Simulation summary

When B₉C₂N₉ (Pm) is calculated with DFT-HSE06, the calculated bandgap energy is 2.7 eV.